* tungsten on the hafnium site near the a-HfO2/1L-WS2 interface, 7-coordinated site (all O) in amorphous HfO2, 2.2 Å away from interface 1: HSE06+D3(BJ) (remark: one site in one model; one charge is only metastable; the defect moves or rebonds away from this site; this method missed its lab check; includes rebonding) vertical level for charge -2 → -1 above the VBM of monolayer WS2 2.17 eV, lattice relaxation energy following the vertical -2 → -1 transition 0.69 eV, configuration-coordinate difference ΔQ between the -1 and -2 charge states 4.8 amu^½ Å